| Crystal | Space group | Theory | Harmonic average of the effective mass of holes over crystal directions [m0] |
|---|---|---|---|
| monoclinic Y<sub>6</sub>TaNbO<sub>14</sub> | C2 | DFT-LDA | 1.727 |